| Compound | System | Method | Result |
|---|---|---|---|
| Si(001)-(2×1) with all other surface sites capped by H | reaction GeH4(g) → GeH3* + H* (dissociative adsorption) at the two atoms of one dimer (bare Si and bare Si), 2.36 nm² cell | r²SCAN+rVV10 | zero-point correction to E_a from the adsorbed state -0.02 eV; difference in zero-point energy between the transition state and the separated reactants 0.00 eV; ΔE_ZPE of adsorption, prior to reaction 0.03 eV; change in the product's energy relative to the separated reactants on including ZPE 0.05 eV |
| silanol-terminated SiO₂(101) in the α-cristobalite structure, α_OH = 4.9 OH/nm² (single silanols only) | reaction O-AlMe(OiPr)* + H → O-Al(OiPr)(CH2)* + H2 (hydrogen abstraction by a radical; following O-H* + AlMe2(OiPr) → O-AlMe(OiPr)* + CH4; the grafted Al is bonded to one O and one OH of the surface), 1.63 nm² cell | r²SCAN+rVV10 | zero-point correction to E_a from the adsorbed state -0.07 eV; difference in zero-point energy between the transition state and the separated reactants -0.03 eV; ΔE_ZPE of adsorption, prior to reaction 0.04 eV; ΔE_ZPE of the overall reaction, from separated reactants to separated products -0.08 eV |
| clean InP(110) | reaction Ga(CH3)3(g) → Ga(CH3)2* + CH3* (dissociative adsorption; Ga(CH3)2 goes to the P atom and CH3 to the In atom) at two bonded surface atoms (bare In and bare P), 1.47 nm² cell | r²SCAN+rVV10 | ΔE_ZPE for the forward barrier from the adsorbed state 0.01 eV; zero-point vibrational energy (ZPVE) correction to the transition state energy with respect to the isolated reactants 0.05 eV; ΔE_ZPE for reactant adsorption before reaction 0.04 eV; zero-point correction to the reaction energy (from the separated reactants to the product) 0.04 eV |
| otherwise clean Si(001)-(2×1) with a Ge top layer | reaction SiH3* → SiH2* + H* (decomposition of an adsorbed fragment; the group's H moves to a surface Ge atom that is three or more bonds from its site, and its Si atom bonds to a surface Ge atom that is two bonds from its site) at the two atoms of one dimer (Ge-SiH3 and Ge-H), 2.36 nm² cell | r²SCAN+rVV10 | zero-point vibrational energy correction to the barrier height -0.08 eV |